Calculated properties

With r²SCAN+rVV10, we obtain for thallium copper tin telluride (TlCuSnTe3) (space group P21/m) a cell volume per atom of 30 Å^3/atom.

With r²SCAN, we obtain for intermetallic Hf3Fe2Ir (space group P4/mmm) an average interband ε₂ between 800 and 2500 nm of 27.